Simulation summary

We ran optB88-vdW//rev-vdW-DF2 on the reaction TiHF3* → TiF3* + H* on Al-terminated γ-TiAl(110) (remark: this method puts whole depositions too far uphill) and found that its reaction energy (each species adsorbed separately) is 0.13 eV.

When the reaction EtCpH* → (EtCp)* + H* on Ni-terminated δ-Ni2Si(100) (axes b < a < c) (EtCpH: 1-ethylcyclopentadiene) is calculated with RPBE//rev-vdW-DF2 (remark: not checked against measurements), the reaction energy (each species adsorbed separately) is 0.23 eV.

When BH2Cl* dissociation to BH2* + Cl* at the (111) surface of copper is calculated with optB88-vdW//rev-vdW-DF2 (remark: not checked against measurements), the reaction energy (each species adsorbed separately) is 0.09 eV.

We ran r2SCAN+rVV10 on the reaction O-H* + SiMe2(NMe2)2 → O-SiMe2(NMe2)* + HNMe2 (SiMe2(NMe2)2 = bis(dimethylamino)dimethylsilane) on non-crystalline Al2O3 with 7.2 surface OH groups per square nanometer (lateral cell area: 1.11 nm²) (remark: not checked against measurements; one patch of a glass that a learned potential made; the gaseous product is hardly bound there; the slab has a lower form) and found that its reaction energy (from the separated reactants to the adsorbed products) is -0.81 eV.

We ran r2SCAN+rVV10//rev-vdW-DF2 on the dissociation step *CHC(C)O → *CCO + *CH on the (110) facet of Mo (remark: not checked against measurements) and found that its reaction energy (each species adsorbed separately) is -0.86 eV.

When the reaction Rh(acac)(cod)* + O* → Rh(cod)* + CH3C(O)2CHC(CH3)O* on Rh(211) (acac: acetylacetonate, cod: 1,5-cyclooctadiene) is calculated with rev-vdW-DF2 (remark: this method puts whole depositions too far uphill), the reaction energy (each species adsorbed separately) is -0.50 eV.

We ran RPBE//rev-vdW-DF2 on CH2C(O)O* dissociation to CH2CO* + O* at the (111) surface of platinum (remark: not checked against measurements) and found that its reaction energy (each species adsorbed separately) is -0.04 eV.

We ran HSE06-D3(BJ)//r2SCAN+rVV10 on the reaction O-H* + Si2Cl6 → O-Si(SiCl3)Cl2* + HCl (first ligand exchange; SiCl3 = trichlorosilyl) on hydroxylated monoclinic HfO2(001), with 7.6 bridging OH per nm² (1.06 nm² cell) (remark: not checked against measurements; other bonds change too) and found that its reaction energy (from the separated reactants to the separated products) is -1.95 eV, its reaction energy (from the separated reactants to the adsorbed products, before desorption) is -2.04 eV and its desorption energy of the gaseous product is 0.10 eV.

We ran optB88-vdW//r2SCAN+rVV10 on the reaction BuCN → C5H8N* + H* (by C-H scission; BuCN = pentanenitrile) on pristine W(110) (lateral cell area: 1.13 nm²) (remark: not checked against measurements) and found that its reaction energy (from the separated reactants to the adsorbed products) is -3.62 eV.

When copper–ligand bond scission Cu(CH3NC(CH3)NCH2)* → Cu* + CH3NC(CH3)NCH2* on Al-terminated θ-CuAl2(001) is calculated with optB88-vdW//rev-vdW-DF2 (remark: this method puts whole depositions too far uphill; the surface itself rearranges), the reaction energy (each species adsorbed separately) is -0.34 eV.

When the reaction Pt(cyclo[C(CH2)CHCHCHCH])* → Pt* + cyclo[C(CH2)CHCHCHCH]* on Si-terminated PtSi(011) (axes b < a < c) is calculated with RPBE//rev-vdW-DF2 (remark: this method puts whole depositions too far uphill), the reaction energy (each species adsorbed separately) is 0.50 eV.

We ran HSE06-D3(BJ)//r2SCAN+rVV10 on the reaction SiH2Cl* + H* → SiH2* + HCl(g) (elimination from an adsorbed fragment; the group's Cl leaves with the other site's H) at the two atoms of one dimer (Ge-SiH2Cl and Ge-H) on Si(001)-(2×1):H surface, apart from the reacting sites (2.36 nm² slab cell) (remark: not checked against measurements; the path's product lies well above the lowest) and found that its reaction energy (to the separated products) is 2.78 eV, its reaction energy (to the adsorbed products, before desorption) is 2.48 eV and its desorption energy of the gaseous product is 0.30 eV.